amorphous InGaZnO4 (cooled at 270 K/ps), Ga atom (neighbours O at 1.85, 1.86, 1.86 and 1.89 Å; nearest metal In at 2.98 Å; 3.29 Å from the defect) at an O vacancy (charge +2; the missing O was bonded to 3 In and 1 Zn; nearest metals In at 1.8 Å, Zn at 2.2 Å, In at 2.4 Å, In at 2.6 Å and Zn at 3.3 Å); LAK on r²SCAN geometries (remark: such values missed their lab check; a learned potential made the glass; includes a lasting rearrangement of the glass); quadrupole coupling C_Q of ⁷¹Ga 23.3 MHz; field-gradient asymmetry η 0.68